First-principles data

1. C12H8MnN6O5 (space group P-1): r2SCAN+rVV10 m*h,a 35 m_0
2. K3ZnNi2F9 (space group P-3m1): r2SCAN+U shifted to the HSE06 gap long-wavelength refractive index 1.50, high-frequency dielectric constant ε∞ 2.26, n at 589 nm 1.51, long-wavelength birefringence 0.001, birefringence (λ = 589 nm) 0.001, Abbe coefficient 75